HSE06 run on Ge2H3I2Cl (space group P1, No. 1) finished: calculated E_gap = 3.05 eV
HSE06 run on K2Cu3PSe (space group R3m, No. 160) finished: calculated E_gap = 2.42 eV
HSE06 run on As2TeSe2 (space group C2) finished: calculated E_gap = 0.85 eV [observed: As2TeSe2 (amorphous): optical gap 1.0 eV (298 K, glass; edge at 15% transmission, 0.178 cm thick (absorption about 8 cm-1), optical transmission)]
r2SCAN run on SiO2 (space group Immm, No. 71) finished: calculated E_gap = 5.99 eV [observed: SiO2 (phase not stated): band gap 9.0 eV (300 K)]
r2SCAN run on KGdPdO3 (space group C2/m, No. 12) finished: calculated E_gap = 0.99 eV
HSE06 run on KSbSeS (space group P1) finished: calculated E_gap = 1.85 eV
r2SCAN run on Bi2Al2V2O9 (space group Pbam, No. 55) finished: calculated E_gap = 0.00 eV
HSE06 run on RbCuCl2 (space group C2/c, No. 15) finished: calculated E_gap = 3.81 eV
HSE06+D3 run on NaPb2IF4 (space group P4mm) finished: calculated E_gap = 3.62 eV
DD-r²SCANH with spin-orbit coupling run on KAgPdF6 (space group P3m1, No. 156) finished: calculated E_gap = 4.66 eV
HSE06 run on Na2SiO3 (space group Cmc21, No. 36) finished: calculated E_gap = 5.81 eV
r2SCAN run on K2NaAlH5 (space group C2, No. 5) finished: calculated E_gap = 0.54 eV
HSE06 run on AgPtF6 (space group P-1, No. 2) finished: calculated E_gap = 1.67 eV
HSE06 run on NaTmO2 (space group C2/c, No. 15) (remark: 4f levels left out) finished: calculated E_gap = 6.09 eV
PBEsol run on RbCdBrCl2 (space group P4/mbm, No. 127) finished: calculated E_gap = 1.83 eV
r²SCAN+rVV10 run on AgCa2SbSe4 (space group Cmmm, No. 65) finished: calculated E_gap = 0.23 eV